According to LDA, C14 TaCr2 has a net magnetization of 0.00 μB/atom.

At the r2SCAN level, Co10AlB3 (Fm-3m) shows a net magnetization of 0.90 μB/atom.